Calculated properties

rev-vdW-DF2 predicts that the elementary step SiH4* → SiH3* + H* on I-covered Mo(110) with 6.2 preadsorbed I atoms per nm² (1.12 nm² cell) (remark: this method missed its lab check on clean surfaces' barriers; the layer rearranges into a higher form than its reference, and a lower one may exist; it may split as it lands; the saddle is mainly another motion than the bond's breaking) has an energy barrier for the surface reaction from the adsorbed initial state of 0.25 eV.

r²SCAN+rVV10//rev-vdW-DF2 predicts that the reaction (Cp)* → cyclo[CCHCHCHCH]* + H* on Al-terminated Ni2Al3(10-11) (remark: the same calculation in rev-vdW-DF2 missed its lab check; a much lower path may exist) has an energy barrier for the surface reaction from the adsorbed initial state of 1.54 eV.

r²SCAN+rVV10//rev-vdW-DF2 predicts that the reaction Ru(cymene)(chd)* → Ru(cyclo[C(CH(CH2)(CH3))CHCHC(CH3)CHCH])(chd)* + H* on Ru(10-15) precovered with 5.9 CO per nm² (1.69 nm² cell, chd: 1,3-cyclohexadiene, cymene: p-cymene) (remark: the same calculation in rev-vdW-DF2 missed its lab check on clean surfaces' barriers; an adsorbate's ring lies on the surface, and has nearly left its metal) has an energy barrier for the surface reaction from the adsorbed initial state of 0.72 eV.

optB88-vdW//rev-vdW-DF2 predicts that decomposition of adsorbed CCHCC(O)CH2CH2CC to adsorbed CCCH2CH2CO and adsorbed CCHC on the Ir(100) surface (remark: the same calculation in rev-vdW-DF2 missed its lab check) has an energy barrier for the surface reaction from the adsorbed initial state of 1.00 eV.

optB88-vdW//rev-vdW-DF2 predicts that the reaction RhCl(PF3)2* → RhCl(PF3)* + PF3* on Rh(111) precovered with 12.7 H per nm² (1.57 nm² cell) (remark: the same calculation in rev-vdW-DF2 missed its lab check on clean surfaces' barriers; the barrier may be too high, as the path starts above the reactants' lowest state) has an energy barrier for the surface reaction from the adsorbed initial state of 0.67 eV, an Ea,app (from the gas-phase reactant) of -2.36 eV and a ΔEa,app (covered − clean), with gas-phase reference states of 0.90 eV.

optB88-vdW//rev-vdW-DF2 predicts that the dissociation of adsorbed Ni(CO) into adsorbed Ni and adsorbed CO on the Al-terminated NiAl(100) surface (remark: the same calculation in rev-vdW-DF2 missed its lab check; the barrier may be too low, as DFT didn't follow the whole path) has an energy barrier for the surface reaction from the adsorbed initial state of 1.06 eV.

RPBE//rev-vdW-DF2 predicts that CHCHCHC(ads) → CCHCHC(ads) + H(ads) on RuAl(110) with mixed Al/Ru termination has an energy barrier for the surface reaction from the adsorbed initial state of 0.28 eV.

RPBE//rev-vdW-DF2 gives the elementary step CH2CCN* → CH2CC* + N* on the Al/Cu-terminated θ-CuAl2(101) surface an energy barrier for the surface reaction from the adsorbed initial state of 1.20 eV.

r²SCAN+rVV10//rev-vdW-DF2 predicts that the reaction HfH(NH2)(Cp)* → HfH(Cp)* + NH2* on Hf/N-terminated HfN(100) (remark: the same calculation in rev-vdW-DF2 missed its lab check) has an energy barrier for the surface reaction from the adsorbed initial state of 1.30 eV.

r²SCAN+rVV10//rev-vdW-DF2 gives the reaction Me-amd* → CH3NC(CH3)NCH2* + H* on Al/Cu-terminated η2-CuAl(001) (axes b < c < a) (Me-amd: N,N'-dimethylacetamidinate) (remark: the same calculation in rev-vdW-DF2 missed its lab check) an energy barrier for the surface reaction from the adsorbed initial state of 1.77 eV.